DFT-r2SCAN gives tetragonal AgAuCaGeTe$_{4}$ (I$\bar{4}$, no. 82) an energy of formation of -0.42 eV per atom.

r2SCAN+rVV10 gives B2 IrAl (Pm$\bar{3}$m, no. 221) a volume of 13.4 Å³ per atom.

DFT-r2SCAN predicts that tetragonal Rb$_{2}$MgH$_{4}$ (I4/mmm, no. 139) (on the lattice of Cs2MgH4) has a static permittivity of 9.4.

DFT-HSE06 predicts that ThCdNAs (R-3m) (-0.75% uniaxial strain along [11-20]) has a calculated smallest direct gap of 1.166 eV, an energy relative to the unstrained cell of 0.462 meV/atom and a uniaxial stress, positive in tension of -0.958 GPa.

CHGNet 0.3.0 (machine-learned potential) gives Ti6SeO5 (P-62m) (+1% biaxial strain in the (10-10) plane) an energy relative to the unstrained cell of 1.100 meV/atom and a mean in-plane stress, positive in tension of 1.852 GPa.

DFT-HSE06 gives BaAuO2 (C2/m) an energy of formation of -1.49 eV per atom.

DFT-PBEsol gives orthorhombic K$_{2}$NaLiZn$_{2}$Te$_{4}$ (C222, no. 21) a volume of 29.0 Å³ per atom.

MACE-MPA-0 (machine-learned potential) predicts that orthorhombic CaLaPd$_{6}$Au$_{4}$ (Immm, no. 71) has a bulk modulus of 108 GPa.